Computed values

Mo2TcSe3I (space group P-1) / r2SCAN+rVV10 / lattice contribution to the thermal conductivity at 300 K, maximized over direction (Boltzmann equation, r2SCAN functional): 7.45 W m-1 K-1
Ti4Co7Si6 (space group Im-3m, cubic) / r2SCAN / net magnetization: 0.00 μB per atom
RuAs4 (space group C2/m, monoclinic) / r2SCAN (remark: without scattering by electrons) / a-axis lattice thermal conductivity at 300 K (r2SCAN, phonon BTE): 25.10 W m-1 K-1 / b-axis κl at T = 300 K obtained by solving the BTE with the r²SCAN functional: 29.62 W m-1 K-1 / r2SCAN BTE lattice thermal conductivity along c at 300 K: 19.24 W m-1 K-1 / mean κ_lat at 300 K with no phonon–isotope scattering (r2SCAN phonon BTE): 25.34 W m-1 K-1 / lattice contribution to the thermal conductivity at 300 K, maximized over direction (Boltzmann equation, r2SCAN functional): 29.62 W m-1 K-1
Rh4ZnSi2 (113) (space group P4/mmm, tetragonal) / r2SCAN / surface energy σ: 2.06 J/m²
Cd2TeSe (space group P-4m2, tetragonal) / r2SCAN+rVV10 / a-axis lattice thermal conductivity at 300 K (r2SCAN, phonon BTE): 3.63 W m-1 K-1 / b-axis κl at T = 300 K obtained by solving the BTE with the r²SCAN functional: 3.63 W m-1 K-1 / r2SCAN BTE lattice thermal conductivity along c at 300 K: 3.48 W m-1 K-1 / phonon mean free path at 50% cumulative lattice thermal conductivity at 300 K (BTE, r2SCAN): 83.8 nm / mean κ_lat at 300 K with no phonon–isotope scattering (r2SCAN phonon BTE): 3.61 W m-1 K-1 / fractional four-phonon contribution to the inverse lifetime of heat-carrying phonons at 300 K from Boltzmann transport theory at the r2SCAN level: 30.6 %
NiSeO4 (space group Cmcm, orthorhombic) / r2SCAN+U / net magnetization: 0.00 μB per atom
Zn4Se3S (space group P-43m), temperature: 300 / HSE06 / HSE06 lattice thermal conductivity κ_lat in the c direction at 300 K from the phonon Boltzmann equation: 15.90 W m-1 K-1
Rb3NaTe2 (space group Ibam, orthorhombic) / G0W0 with spin-orbit coupling / theoretical VBM–CBM gap: 3.34 eV
CdZnTe2 (space group R3m, rhombohedral) / G0W0 with spin-orbit coupling / theoretical VBM–CBM gap: 1.64 eV
Zn3BeSe4 (space group P-43m, cubic) / HSE06 / theoretical smallest direct band-gap energy Eg,dir: 2.99 eV
Zn2SeS (space group P-4m2, tetragonal) / r2SCAN with independent particles and HSE06's gap / polarization-dependent absorption edge shift: 0.06 eV / independent-particle electronic dielectric constant: 5.64
Ru2B3 (20-25) (space group P63/mmc, hexagonal) / r2SCAN / surface energy σ: 2.92 J/m²